Calculated properties

Within r2SCAN-D4//ωB97X-D3(BJ), the gas-phase protolysis RuCl3F + HF → RuCl2F2 + HCl (remark: the same calculation in ωB97M-V missed its lab check on activation energies; the saddle lies below the separated products; a ground state's spin is unsure) is found to have an activation enthalpy at 298 K (from separated reactants, quintet path) of -25.4 kJ/mol.

Within PBE0-D3(BJ)//ωB97X-D3(BJ), the gas-phase abstraction Rh(EtCp)(chd) + OH → Rh(cyclo[C(CH2CH2)CHCHCHCH])(chd) + H2O (chd: 1,3-cyclohexadiene) (remark: the same calculation in ωB97M-V missed its lab check on activation energies) is found to have an enthalpy of activation at 298 K (doublet pathway, from separated reactants) of -23.1 kJ/mol.

Within PW6B95-D3(BJ)//ωB97X-D3(BJ), the gas-phase protolysis IrCl3 + H2O2 → Ir(OOH)Cl2 + HCl (remark: the same calculation in ωB97M-V missed its lab check on activation energies; the saddle lies below the separated products; strong spin-orbit coupling is left out) is found to have a TS enthalpy relative to isolated reactants (triplet surface, T = 298 K) of -21.3 kJ/mol.

the reaction of GeHF3 with HF to form GeF4 and H2 in the gas phase was studied in ωB97M-V//ωB97X-D3(BJ) (remark: this method missed its lab check on activation energies), where its 298 K activation enthalpy for the singlet channel measured from the separated-reactant asymptote equals 151.8 kJ/mol.

the reaction of MoCl3F with HF to form MoCl2F2 and HCl in the gas phase was studied in r2SCAN-D4//ωB97X-D3(BJ) (remark: the same calculation in ωB97M-V missed its lab check on activation energies), where its TS enthalpy relative to isolated reactants (triplet surface, T = 298 K) equals 30.2 kJ/mol.

Within CCSD(T)//ωB97X-D3(BJ), the gas-phase insertion reaction of SiHCl with SiF4 giving SiHClFSiF3 (remark: the same calculation in ωB97M-V missed its lab check on activation energies) is found to have a 298 K activation enthalpy for the singlet channel measured from the separated-reactant asymptote of 50.5 kJ/mol.

the gas-phase protolysis Mo(CH2CHCH2)Cp(CO)2 + HBr → MoCpBr(CO)2 + CH3CHCH2 was studied in r2SCAN-D4//ωB97X-D3(BJ) (remark: the same calculation in ωB97M-V missed its lab check on activation energies), where its 298 K activation enthalpy for the singlet channel measured from the separated-reactant asymptote equals 46.7 kJ/mol.